DFT results

With PET-OMat-S (machine-learned potential), we obtain for TaTiSi2 (space group Pmc2_1) a compression modulus of 174 GPa. With PBEsol, we obtain for GaRuSr2O6 (space group Fm-3m) (remark: not the ground state) a compression modulus of 174 GPa. With MACE-MPA-0 (machine-learned potential), we obtain for Bi2Mg4O (space group I4/mmm) a compression modulus of 42 GPa. Calculations on CaSr3SiGeO8 (space group C2) with MACE-MPA-0 (machine-learned potential) yield a compression modulus of 80 GPa. With PET-OMat-S (machine-learned potential), we obtain for ReFePd (space group P3m1) (remark: not the ground state) a compression modulus of 187 GPa. With PBEsol, we obtain for Ca2Zn2SiGe (space group P-6m2) a compression modulus of 57 GPa. With PET-MAD-S 1.6 (machine-learned potential), we obtain for MoHfTa2P4 (space group P3m1) a compression modulus of 158 GPa. Calculations on Sr2SiGeN4 (space group I-4) with PBEsol yield a compression modulus of 127 GPa. With PET-OMat-S (machine-learned potential), we obtain for AlZr6Mg (space group P4/mmm) a compression modulus of 85 GPa. With PBEsol, we obtain for RuMo3Nb4 (space group Pmmm) a compression modulus of 240 GPa. With PBEsol, we obtain for HgZnAg8Sr2 (space group P-6m2) a compression modulus of 75 GPa. Calculations on Ag2Sc2Sr3O5Se2 (space group I4/mmm) with MACE-MPA-0 (machine-learned potential) yield a compression modulus of 78 GPa.